Calculated properties

glassy InGaZnO4, In atom (neighbours O at 2.04, 2.04, 2.14, 2.15 and 2.31 Å; nearest metal Ga at 2.84 Å; 2.7 Å from the defect) at interstitial H (charge +1; as a hydroxyl; nearest metals Ga at 2.4 Å, Ga at 2.6 Å, In at 2.7 Å, In at 2.8 Å and In at 2.8 Å) by r²SCAN (remark: not checked against measurements; a learned potential made the glass; without the cell's charged background, about 0.2 eV higher per unit of positive charge; with the core hole its sign may differ) → In 1s binding energy shift in the initial-state approximation, relative to the In mean in the pristine film 0.60 eV, initial-state In 1s core-level binding energy shift relative to the same atom in the defect-free structure 0.47 eV
gas-phase EI fragmentation pathway Co(CO)3 + e⁻ → [Co(CO)2]⁺ + CO + 2e⁻ by PBE0-D3(BJ)//ωB97X-D3(BJ) (remark: not checked against measurements) → Eth (thermochemical, 0 K) 8.28 eV